[DFT (r2SCAN)] Cr3Ge (space group No. 221): theoretical density = 7.885 g/cm³, mean nearest-neighbor separation = 2.572 angstrom, a = 3.638 angstrom, average Cr-site bond length (12 nearest neighbors) = 2.572 angstrom; vs experiment: Cr3Ge (cubic, Pm-3n): density 7.68 g/cm³